DFT results

Crystal	Symmetry	Method	Density of states within about 0.2 eV of the Fermi energy [states/eV per atom]	Average Fermi velocity [10⁵ m/s]	Hill shear modulus [GPa]	Polycrystalline Young's modulus (Hill) [GPa]	C11 [GPa]	C12 [GPa]
SrLaAgIn	F-43m	PBEsol	0.730	4.150	18.20	48.04	57.82	37.76